HISS gives the P$_{\mathrm{Hf}}$ defect in baddeleyite-type hafnia (spin state with total moment 1 μB for defect charge 0 and 0 μB for defect charge -1) (remark: one charge is never the lowest (negative U); such barriers missed their lab check, and real ones can be far lower) a ΔE$_b$ for electron capture, q = 0 (classical, from potential energy curves along the configuration coordinate) of 0.51 eV and a Marcus electron-capture barrier, q = 0 of 0.57 eV.
r²SCAN gives a vacancy of Si in alpha-quartz SiO2 in P3221 (net spin 1 μB at charge -1 and 0 μB at charge -2, in a metastable form at charge -2) (remark: one charge is never the lowest (negative U); from an extrapolated curve; such barriers missed their lab check, and real ones can be far lower) a classical hole trapping barrier from configuration-coordinate potential energy curves, defect charge -2 before capture of 1.91 eV.
HISS gives the Pt$_{\mathrm{Si}}$–H$_{\mathrm{i}}$ pair in silicon-I (spin state with total moment 1 μB for defect charge 0 and 0 μB for defect charge -1) (remark: the spin is unsure; the carrier changes its orbital on the way; from an extrapolated curve; such barriers missed their lab check, and real ones can be far lower) a classical hole trapping barrier from configuration-coordinate potential energy curves, defect charge -1 before capture of 1.10 eV.
r²SCAN gives the Ge$_{\mathrm{Si}}$–V$_{\mathrm{N}}$ pair in β-silicon nitride (3-fold Si-coordinated N site, mean distance 1.73 Å, total magnetic moment 0 μB for q = +1 and 1 μB for q = 0, metastable configuration for q = +1) (remark: from an extrapolated curve; such barriers missed their lab check, and real ones can be far lower) a ΔE$_b$ for electron capture, q = +1 (classical, from potential energy curves along the configuration coordinate) of 1.13 eV.
DD-r2SCAN gives the Ge$_{\mathrm{N}}$ defect in wurtzite gallium(III) nitride in P6$_3$mc, No. 186 (spin state with total moment 2 μB for defect charge +1 and 1 μB for defect charge 0) (remark: from an extrapolated curve; such barriers missed their lab check, and real ones can be far lower) a ΔE$_b$ for electron capture, q = +1 (classical, from potential energy curves along the configuration coordinate) of 1.09 eV and a classical hole trapping barrier from configuration-coordinate potential energy curves, defect charge 0 before capture of 0.53 eV.